DFT-PBEsol gives Co3Ir5 [P4/mmm, tetragonal] a mean atomic volume of 12.7 Å³ per atom.
DFT (r2SCAN) predicts that ZrNiAl [P63/mmc] has a lattice parameter a of 4.460 Å, a unit-cell edge length c of 5.490 Å, a crystallographic density D_x of 6.212 g/cm3 and an average nearest-neighbor distance of 2.632 Å.
DFT-PBEsol predicts that ZnMg5Se2Te4 [P3m1, trigonal] has a mean atomic volume of 29.9 Å³ per atom.
GFN1-xTB (tight binding) gives VGa3O7 [R3m, rhombohedral] a polycrystalline shear modulus in the Voigt-Reuss-Hill approximation of 24.63 GPa, a Young's modulus E in the Hill approximation of 68.56 GPa, an elastic tensor component C11 of 167.3 GPa, an elastic tensor component C12 of 81.11 GPa, an elastic tensor component C13 of 70.77 GPa and an elastic tensor component C33 of 172.4 GPa.
DFT (r2SCAN) predicts that LaInO3 [P63/mmc] (-3% uniaxial strain along [11-20]) has a softest optical mode frequency at q = 0 (negative if unstable) of 68.45 cm⁻¹, an average high-frequency dielectric constant of 4.175 and a zero-frequency electronic refractive index (directional average) of 2.043.
GFN1-xTB (tight binding) predicts that In2Al3P2As3 [R3m] has a bulk modulus K of 64 GPa.
DFT (LDA) predicts that Pt2LaSrP2 [P-3m1, trigonal] has a mean atomic volume of 20.6 Å³ per atom.
DFT (r2SCAN) gives PdBaO3 [Pm-3m, cubic] a DOS within ~0.2 eV of E_F of 0.981 states/eV per atom and a structural energy difference relative to the P63mc form of 165.2 meV atom⁻¹.
DFT-PBEsol gives Ga2SiSe [I-42d, tetragonal] (+1% (100) biaxial strain, out-of-plane dimension fixed) (remark: without LO-TO splitting) a highest phonon wavenumber at q = 0 (without LO–TO splitting) of 395 cm⁻¹.
revM11 predicts that wurtzite BN (+1% biaxial strain parallel to (11-20)) has a calculated energy band gap of 11.92 eV. Experimentally, unstrained BN (hexagonal, P63/mmc) has a band gap of 6.4 eV (approximate).
LDA (VWN) predicts that GaZnCa [P6_3/mmc, hexagonal] has a calculated energy band gap of 0.00 eV.
r2SCAN+SOC predicts that BiY4La4Sb3 [I4mm, tetragonal] has a formation enthalpy of -0.99 eV atom⁻¹.
DFT-PBEsol gives WC-type RuB a basal-plane ρλ of 8.096 10⁻¹⁶ Ω m² and a ρλ along the c-axis of 24.86 10⁻¹⁶ Ω m².
r2SCAN+rVV10 gives Zn3Cd4S5Te2 [R3m, rhombohedral] (+1% biaxial strain parallel to (0001)) an energy relative to the unstrained structure of 1.451 meV atom⁻¹ and a ⟨σ_∥⟩ (tension positive) of 0.934 GPa.
DFT (r2SCAN) gives Fe6Mo2CrSi3 [Immm, orthorhombic] (remark: doubtful: it relaxed to a cell whose proportions differ from the given one's by over 8%) a softest optical mode frequency at q = 0 (negative if unstable) of -192.3 cm⁻¹.
hybrid DFT (HSE06) predicts that BaAg2Cl8 [I422] has a calculated energy band gap of 1.68 eV.